{"compound": "Mg1 Se2", "space_group": "#58", "method": "HISS+SOC", "calculated bandgap energy [eV]": 2.55}
{"compound": "Ag1 As1 In2 S2", "space_group": "#119", "method": "HSE06", "calculated bandgap energy [eV]": 0.80}
{"compound": "Au1 Sn2", "space_group": "#166", "system": "[11-20], [0001] shear strain component = +0.75%", "method": "rSCAN", "calculated bandgap energy [eV]": 0.00, "expt.": "unstrained Au1 Sn2 (Pbca): band gap 0 eV (a metal, no gap)"}
{"compound": "SiC", "space_group": "C2/m", "system": "-2.4% uniaxial strain along [100]", "method": "HSE06", "calculated bandgap energy [eV]": 0.86, "expt.": "unstrained SiC (6H): band gap 3.02 eV (below 5 K)"}
{"compound": "Ca1 In1 N1", "space_group": "#129", "system": "in the SrInN lattice", "method": "optB86b-vdW", "calculated bandgap energy [eV]": 0.00}
{"compound": "Zn2Y2Cu2As3P", "space_group": "Cm", "system": "+2% biaxial strain in the (001) plane", "method": "r2SCANh+SOC", "calculated bandgap energy [eV]": 0.46}
{"compound": "Ag1 Cd1 Li1 O2", "space_group": "#12", "method": "HISS", "calculated bandgap energy [eV]": 1.83}
{"compound": "AlSiP", "space_group": "P3m1", "method": "HSE06", "calculated bandgap energy [eV]": 1.67}